Computed values

| Formula | Symmetry | Case | Method | Result |
|---|---|---|---|---|
| SrIr6SiSb3 | P-6m2 | - | r²SCAN | DOS at the Fermi level (SOC included) 0.34 per eV per atom |
| Ba2Ag2Te3 | C2/m | - | r2SCAN+rVV10 | average Ag Bader charge 0.11 e; average Ba Bader charge 1.38 e; average Te Bader charge -1.00 e |
| Nb3IrN | Cmcm, orthorhombic | 193Ir Mössbauer spectroscopy | r²SCAN | Ir Mössbauer shift δ (w.r.t. Ir metal) 1.57 mm/s |
| BaCa3Rh | Imm2, orthorhombic | - | r²SCAN | g(EF) 0.58 per eV per atom |
| PdAgZn3 | P21/m, monoclinic | - | r²SCAN | closest Pd–Zn contact distance 2.62 Å; nearest-neighbour Zn–Zn distance 2.63 Å; closest Ag–Zn contact distance 2.68 Å |
| La4W3N10 | I4/mmm | - | r²SCAN | DOS at the Fermi level (SOC included) 0.18 per eV per atom; E_coh with spin-orbit coupling 6.29 eV per atom |
| BaSrPdO4 | I4mm, tetragonal | - | r²SCAN | Ba 5p PDOS per atom integrated over occupied states 5.9; centroid of the occupied Ba 5p PDOS (EF = 0) -10.74 eV; Pd 4d PDOS per atom integrated over occupied states 7.9; centroid of the occupied Pd 4d PDOS (EF = 0) -3.69 eV; O 2p PDOS per atom integrated over occupied states 5.1; centroid of the occupied O 2p PDOS (EF = 0) -1.95 eV |
| MnGe2Te4 | R-3m | - | r2SCAN+rVV10 | absolute value of the spin moment μS at the Mn site (SOC included) 3.92 Bohr magnetons |
| LaCu3Au2 | P6/mmm, hexagonal | - | r²SCAN | formation energy from the elements -0.36 eV per atom |
| TbCoGe | Pnma, orthorhombic | - | r²SCAN | highest spin magnetic moment μ_spin in any atom-centred sphere with 4f moments left out 1.37 Bohr magnetons; avg. spin splitting (VBM − 1 eV to VBM) 0.037 eV; avg. spin splitting (CBM to CBM + 1 eV) 0.058 eV; maximal spin polarization P of the charge current 27 %; energy difference E_non-AM − EAM between the most stable non-altermagnetic and altermagnetic orders 0.5 meV per magnetic atom |
| La4Ga2O | I4/mmm, tetragonal | - | r²SCAN | Ga 4p PDOS per atom integrated over occupied states 2.3; centroid of the occupied Ga 4p PDOS (EF = 0) -1.09 eV; O 2p PDOS per atom integrated over occupied states 4.7; centroid of the occupied O 2p PDOS (EF = 0) -5.32 eV |
| MnPd6As | P4/mmm, tetragonal | - | r²SCAN | average interband contribution to Im(ε) in the 800–2500 nm range 48 |